Simulation summary

triclinic VTiLaO6 [P-1], NM calculation; DFT-r2SCAN; energy of formation -3.3 eV per atom
rhombohedral Fe2Ni4O11 [R3m]; r²SCAN+U; net moment 0.0 μB per atom
monoclinic Sn2La2O5 [P2/c]; r²SCAN+rVV10; energy of formation -2.7 eV per atom
monoclinic TeS5 [C2]; r²SCAN+rVV10; bulk modulus 18 GPa
CaSO4 [P-6], compare: structure; RPBE; band gap in RPBE 2.97 eV
tetragonal Sc2SrBa2O6 [I4/mmm]; G0W0 from r²SCAN; calculated excess of the least direct gap over the band gap by G0W0, before the exciton 0.00 eV
(332)-oriented tetragonal GaLiS2 surface [I-42d]; DFT-r2SCAN; surface energy 0.5 J/m²
FeB-type MnB [Pnma], double counting: fixed, bands: r2scan, kelvin: 600; r²SCAN+DMFT at 600 K with a fixed double counting, paramagnetic; paramagnet's gap by DMFT 0.0 eV [measured: MnB (Pnma): band gap 0 eV (a metal, no gap)]
tetragonal In2W3Ti5 [P4/mmm]; DFT-r2SCAN; net moment 0.0 μB per atom
orthorhombic PtTa [Pmma]; DFT-r2SCAN; bulk modulus 263 GPa
monoclinic CoMo2As3 [C2/m]; r²SCAN+rVV10; density 8.26 g/cm³; energy above competing phases 141 meV/atom; cohesive energy 4.52 eV/atom; states at Fermi level 0.49 per eV per atom
orthorhombic NiBaN [Pnma], double counting: fixed, bands: pbesol, kelvin: 600; PBEsol+DMFT at 600 K with a fixed double counting; magnetic ions' share of the states at the poorer edge of the gap by DMFT, taken as 0 if there is no gap or a wide band sets it 0.00 %